With the study of adsorption in HSE06+D4 (starting from r²SCAN's structures), we obtain for the Ca3CdO4(201) surface (No. 65) a HSE06+D4 adsorption energy of hydrogen of 0.63 eV. Calculations on the (114) surface of Ir4Zn3Si (I4/mmm) with the study of adsorption in HSE06+D4 (starting from r²SCAN's structures) yield a HSE06+D4 adsorption energy of hydrogen of -0.89 eV, a HSE06-D4 adsorption energy of CO of -2.73 eV and a hydrogen adsorption energy minus CO adsorption energy from HSE06 with the D4 dispersion correction of 1.84 eV. With the study of adsorption in HSE06+D4 (starting from r²SCAN's structures), we obtain for the Ba2CaO3(10-12) surface (No. 164) a HSE06+D4 adsorption energy of hydrogen of 0.19 eV. With the study of adsorption in HSE06+D4 (starting from r²SCAN's structures), we obtain for the Nb2B3(131) surface (No. 63) a HSE06+D4 adsorption energy of hydrogen of -0.72 eV, a HSE06-D4 adsorption energy of CO of -1.92 eV and a hydrogen adsorption energy minus CO adsorption energy from HSE06 with the D4 dispersion correction of 1.19 eV.